DFT results

Crystal, Space group, Functional, Remark, Surface energy [J m-2]
LiBe4H21B4(103), I4, r2SCAN meta-GGA, perhaps lowered by a distortion, 0.04